We ran r2SCAN+rVV10//rev-vdW-DF2 on the dissociation of Al(N(CH3)2)Cl* into AlCl* and N(CH3)2* on Al/Ni-terminated NiAl(110) (remark: this method puts whole depositions too far uphill) and found that its reaction energy E_rxn, non-interacting separate adsorbates is 0.95 eV. We ran DD-RSH-CAM on the point defect Ce_Ga in wurtzite GaN and found that its distance between Ce and its nearest neighbor N in the +1 charge state is 2.14 angstrom, its off-center displacement of Ce (charge state +1) is 0.05 angstrom, its distance between Ce and its nearest neighbor N in the 0 charge state is 2.24 angstrom and its off-center displacement of Ce (charge state 0) is 0.03 angstrom. We ran PBE0-D3(BJ)//ωB97X-D3(BJ) on the gas-phase ion-pair formation e⁻ + MoO2(OMe) → MoO2⁻ + OCH3⁺ (rearranged) + e⁻ (remark: not checked against measurements) and found that its 0 K thermochemical threshold energy is 9.59 eV. When a Ga atom (bonded to 4 O; 3.43 Å from the defect) at interstitial H (charge +1; as a hydroxyl; nearest metals Zn at 2.5 Å, In at 2.7 Å, Ga at 3.2 Å, Ga at 3.4 Å and Zn at 3.5 Å) in amorphous InGaZnO4 of low density (5.24 g/cm³) is calculated with LAK on r2SCAN geometries (remark: such values missed their lab check; a learned potential made the glass), the C_Q (e²qQ/h) of ⁷¹Ga is 18.9 MHz. When the hexagonal stacking band of 4 layers on (111) in CdS (F-43m) (two-interface total) is calculated with HSE06 on r2SCAN geometries, the −eΔφ across the fault, going toward the cation face (φ = electrostatic potential) is 0.156 eV. When the point defect B_Al in B3 AlP (neutral charge state, defect density 1×10²⁰ cm⁻³) is calculated with r2SCAN + T-matrix and Boltzmann transport (remark: this method missed its lab check), the average phonon-defect relaxation rate 1/τ at 1 THz, force-constant change only is 0.036 ns⁻¹, the average phonon-defect relaxation rate 1/τ at 1.5 THz, force-constant change only is 0.20 ns⁻¹, the average phonon-defect relaxation rate 1/τ at 2 THz, force-constant change only is 0.80 ns⁻¹, the average phonon-defect relaxation rate 1/τ at 3 THz, force-constant change only is 7.3 ns⁻¹, the average phonon-defect relaxation rate 1/τ at 4 THz, force-constant change only is 37 ns⁻¹ and the average phonon-defect relaxation rate 1/τ at 6 THz, force-constant change only is 88 ns⁻¹. We ran GGA-PBEsol on the band of the symmetric N-H stretch of weakly hydrogen-bonded NH2 bonded to Si (4 modes per cell) at the reacting site before the step N-MoF5* + NH3 → N-MoF4(NH2)* + HF (earlier: MoF6 binds at N-H and loses F as HF; one surface proton had also moved) on β-Si3N4(0001) covered with NH2 (6.0 nm⁻²) and NH (6.0 nm⁻²) (slab model with a cell area of 1.5 nm²) and found that its average bond length for the stretching mode is 1.023 angstrom. We ran transition-state theory on rev-vdW-DF2//r2SCAN+rVV10 on the reaction [C5H7O2]* + AlMe2(OiPr) → Me* + [C5H7O2]AlMe(OiPr)* (AlMe2(OiPr) = isopropoxodimethylaluminium) at a full inhibitor layer of acetylacetone (enol) (bound by Hacac + OH* → C5H7O2* + H2O; 3.6 per nm²) on a-Al2O3 with a surface OH coverage of 7.2 per nm² (A = 1.11 nm², P = 10 Pa) (remark: not checked against measurements; a higher saddle may lie on the way; an unconfirmed saddle; one patch of a glass that a learned potential made; the slab has a lower form; with estimated vibrations) and found that its log10 of the forward rate constant from the adsorbed state (s⁻¹) at 250 °C is -9.3. When the gas-phase dissociation WO2I → WO2 + I is calculated with PBE0-D3(BJ)//ωB97X-D3(BJ) (remark: not checked against measurements), the BDE at 0 K is 3.53 eV. We ran GGA-PBEsol on substitutional Si on the Cu site at the 1/2⟨110⟩ 60° dislocation in Cu (Fm-3m) (1/2⟨110⟩(111) slip system, dislocation line along ⟨110⟩, one defect every 7.6 Å along the dislocation) and found that its d_NN(Si) at the dislocation core is 2.38 angstrom, its net charge of Si at the dislocation core from Löwdin population analysis is -1.06 e, its distance from the dislocation core center to the most stable site is 3.5 angstrom and its Voronoi excess volume of its most favourable core site before segregation is -2.9 %. We ran ωB97X-D3(BJ) on gaseous HfF4(PH3)⁻ (doublet, anion of: tetrafluoro(phosphine)hafnium) and found that its maximum Hirshfeld N_α − N_β on one F atom is 0.03 and its Hirshfeld spin population on the PH₃ ligand is 0.53. We ran ωB97M-V//ωB97X-D3(BJ) on the gas-phase ligand exchange Rh(CH2CHCH2)3 + SiCl4 → Rh(CH2CHCH2)2Cl + SiCl3CH2CHCH2 and found that its Eckart transmission coefficient for the highest-energy transition state at 100 °C is 1, its Eckart transmission coefficient for the highest-energy transition state at 200 °C is 1, its Eckart transmission coefficient for the highest-energy transition state at 300 °C is 1 and its Eckart transmission coefficient for the highest-energy transition state at 400 °C is 1.